Calculated properties

elementary step CCC* → C2* + C* on IrAl(110) with mixed Al/Ir termination by r²SCAN+rVV10//rev-vdW-DF2 (remark: not checked against measurements) => ΔE_r (each adsorbed species calculated separately) -0.34 eV
RuO4 adsorbed on bare rutile TiO2(110), coverage 0.87 per nm², intact by HSE06-D3//r²SCAN+rVV10 (remark: not checked against measurements; depends on the slab's thickness) => adsorption energy (negative if bound) -1.03 eV